formula & system & method & remark & ⁶⁹Ga isotropic hyperfine coupling [MHz] & dipolar hyperfine coupling T(⁶⁹Ga) (A∥ = A_iso + 2T) [MHz] \\
\hline
gallium mononitride & Ga-on-N antisite defect, charge -1, spin 1/2, about Cs symmetry, nucleus: Ga with 3 N at 1.97 to 1.98 Å and 1 Ga at 2.20 Å, 2.2 Å from the atom with the most spin & PBEsol on HSE06 geometries & the isotropic part lacks core polarization & -20.0 & 4.84 \\